Computed values

According to SCAN, BaAg2SbAs in I4mm (1 + 1 superlattice) has a calculated band gap of 0.00 eV.
According to vdW-DF-cx, the Ti-Ni-Pt compound Ti4Ni3Pt3 in Amm2 (1 + 1 superlattice) (remark: doubtful: it includes the strain energy of another functional's geometry) has a formation energy of -0.67 eV per atom.
At the WC level, yttrium cadmium nitride (Y3CdN) in P4/mmm shows a density of states within about 0.4 eV of the Fermi level of 0.979 states/eV per atom.
According to MS1, ScAlTe3 in Imm2 (1 + 1 superlattice) has a formation energy of -0.72 eV per atom.